[DFT (r2SCAN)] InRh2Mn [No. 123], neutral indium-on-rhodium antisite (InRh), in-plane strain: -1% biaxial, plane: (001), cell size: 32 atoms, μi = μi(pure element): ΔEf = 1.4 eV
[DFT (r2SCAN)] BiAuPd14 [No. 123], neutral hydrogen in an interstitial position (H_i), relative to the pure elements, supercell of 32 atoms: ΔEf = -0.1 eV